crystal	symmetry	system	functional	remark	result
Hf$_{2}$Pd$_{3}$Ag	P4mm, no. 99	ε_[001] = -0.5%, uniaxial	GGA-PBEsol	-	lowest zone-center optical phonon frequency (negative if imaginary) 79.24 cm-1
RbKMgH$_{4}$	I4mm, no. 107	P = 5 GPa	r²SCAN	-	cell volume per atom 14 Å^3/atom
GaIn$_{2}$BP$_{4}$	Amm2, no. 38	-	LDA	-	cell volume per atom 20 Å^3/atom
Zr$_{2}$InGa	P4/mmm, no. 123	-	HISS	-	Debye temperature Θ$_{D}$ from the average sound velocity 353.1 K
Fe3CoMn2	P4/mmm	-	rVV10	doubtful	computed energy band gap 0.0 eV
Cs2Li4BiSb	Pmm2	-	HSEsol+SOC	-	computed energy band gap 0.9 eV
SrAuZnSi$_{2}$	I$\bar{4}$m2, no. 119	-	HSE12s	-	cell volume per atom 19 Å^3/atom
W$_{2}$Se$_{5}$O	I4/mmm, no. 139	-	HSE	-	maximum zone-centre vibrational frequency of the computational cell 550.1 cm-1
Mg4CuAl	I422	-	GGA-PBEsol	-	lowest zone-center optical phonon frequency (negative if imaginary) 116.3 cm-1; phonon-limited basal-plane resistivity at 300 K 8.367 uOhm cm; c-axis resistivity due to electron-phonon scattering at 300 K 8.667 uOhm cm; e-ph coupling constant 0.360; mean free path of electrons at 300 K 13.85 nm
Sc4Hf2AlInC2	I4/mmm	-	r²SCAN	-	cell volume per atom 18 Å^3/atom
AlYO$_{3}$	P2$_{1}$/m, no. 11	-	GGA-PBEsol	-	electron band mass 0.44 m₀
TiSiC$_{2}$	P$\bar{4}$m2, no. 115	-	GGA-PBEsol	-	incompressibility 189 GPa
Sr$_{2}$HfS$_{4}$	Pbam, no. 55	under uniaxial strain of +1% in the [010] direction, other dimensions fixed	r²SCAN	-	lowest zone-center optical phonon frequency (negative if imaginary) 17.31 cm-1; mean electronic dielectric constant ε$_{∞}$ 5.350; static refractive index n(0) averaged over directions 2.313
CsMg$_{2}$Cd$_{2}$P$_{3}$	R$\bar{3}$m, no. 166	-	MACE-MPA-0 (machine-learned potential)	without LO-TO splitting	top zone-centre optical mode 348 cm-1
RbPtO$_{6}$I	P312, no. 149	same cell size and shape as KPtO$_{6}$I	evGW@r2SCAN	-	computed energy band gap 5.1 eV
Ti$_{2}$InN	R$\bar{3}$m, no. 166	-	r²SCAN	-	ΔH$_{f}$ -1.2 eV/atom